Crystal & Symmetry & System & Theory & Result \\
\hline
NiCu₃Mg₂ & P3̄m1, #164 & in the unit cell of NiCu₃Al₂ & r2SCAN & lowest optical phonon at the zone centre (negative if imaginary) 59.93 cm⁻¹ \\
Mo₄Cu & I4/m, #87 & - & HISS & density of states within about 0.2 eV of the Fermi level 0.592 states/eV per atom \\
Hf2NiAl3 & R-3m & - & MACE-MPA-0 (machine-learned potential) & energy of formation -0.54 eV/atom \\
NbVC & Cmmm, #65 & - & PBEsol & density of states within about 0.2 eV of the Fermi level 0.629 states/eV per atom; Drude plasma energy (mean over directions) 3.543 eV; resistivity times mean free path, ρλ (mean over directions) 13.58 10⁻¹⁶ Ω m² \\